formula	space group	system	method	volume [Å³/atom]
Be₄As₂S	I-4m2	-	r2SCAN+rVV10	14.5
NiHf₂GeTe₅	R-3m	-	r2SCAN+rVV10	27.2
ScTiOsO6	P1	-	r2SCAN+U	10.8
Mn₂Co₃Al	Cmmm	-	r2SCAN	11.9
Ta₅Re₂Os₈Al₅	I4/m	-	r2SCAN	14.9
MnInAl₂	P4/mmm	-	r2SCAN	17.6
CdSb₂	Pna2₁	non-spin-polarized	r2SCAN+rVV10	35.3
RuIrO₃	R32	-	r2SCAN	10.7
PtGaAlO5	C2/m	-	r2SCAN	11.6
BaZnO	I4/mmm	-	r2SCAN	22.9
CaMgGe	Pnma	-	r2SCAN	23.1
B₄CN₄	Cm	-	r2SCAN+rVV10	8.8